DFT results

α-cristobalite SiO2(101) surface with 4.9 single silanol groups per nm², band of the O-H stretch of weakly hydrogen-bonded OH bonded to Si (one mode per cell) at the reacting site after the step O-HfCl3* + H2S → O-HfCl2(SH)* + HCl (earlier: HfCl4 binds at O-H and loses Cl as HCl), cell covering 1.6 square nanometres / r2SCAN+rVV10 (remark: such values missed their lab check in r2SCAN+rVV10; the product may have lower forms) / harmonic wavenumber 3396 cm^-1 / vibrational wavenumber in the harmonic approximation with hydrogen exchanged for deuterium 2476 cm^-1
Si(100)-(2×1), with one H on each dimer atom, carrying the product of Si-H* + RuCpEt(CO)2 → Si-RuEt(CO)2* + CpH, reaction RuEt(CO)2* + H2 → RuH(CO)2* + C2H6 (with further changes of bonds), cell footprint 1.18 nm² / optB88-vdW//r2SCAN+rVV10 (remark: not checked against measurements; a lower path may exist) / transition-state energy relative to the separated reactants 0.12 eV
N at the Σ5 symmetric tilt GB in bcc Mo with boundary plane (210) and tilt axis [001], 1.13 solute atoms/nm² / PBEsol (remark: the same calculation in r2SCAN missed its lab check) / minimum segregation energy over all sites, relative to the most stable bulk Mo site (negative if bound) -2.21 eV
amorphous InGaZnO4 (cooled at 3 K/ps), O atom (bonded to 2 In and 2 Ga; 2.75 Å from the defect) at an O vacancy holding one H (charge +1; as H on metal; the missing O was bonded to 3 In and 1 Zn; nearest metals Zn at 2.0 Å, In at 2.0 Å, In at 2.7 Å, In at 3.1 Å and Ga at 3.3 Å) / LAK on r2SCAN geometries (remark: such values missed their lab check; a learned potential made the glass) / ¹⁷O quadrupole coupling constant (C_Q) -1.40 MHz